At the r2SCAN+rVV10 with HSE06 band edges level, the HfIr3(100) [Pm-3m]/ZnS(100) [F-43m] interface, fit 2 (remark: this method failed a lab check: a barrier's change between two metals on one substrate) shows an Ec − EF at the interface of 1.81 eV and an EF − Ev at the interface of 1.59 eV.